bare β-Si3N4(10-10), C atom (bonded to 3 H and Si; C-Si 1.86 Å) of intact adsorbed SiMe3Cl, coverage 0.76 per nm² by r2SCAN ΔSCF on r2SCAN+rVV10 geometries (remark: not checked against measurements; at best metastable, as a reacted form is lower) -> shift of the carbon 1s binding energy from that of carbon bonded to 3 H and one Si in trimethylsilyl chloride vapour 0.87 eV, initial-state effect on the C 1s CLBE shift, referenced to C bonded to 3 H and Si in SiMe3Cl vapor 1.71 eV, final-state (screening) part of the C 1s shift relative to C bonded to 3 H and Si in gaseous SiMe3Cl -0.84 eV
monoclinic ZrO2 in P21/c, Al on Zr's site next to a vacancy of O, charge 0, spin 1/2, on the O site with 3 Zr at a mean 2.09 Å, about C1 symmetry, nucleus: Zr with 6 O at 2.04 to 2.29 Å, 3.45 Å from the atom with the most spin by PBEsol on HSE06 geometries -> Voronoi spin population of the atom 0.244 electrons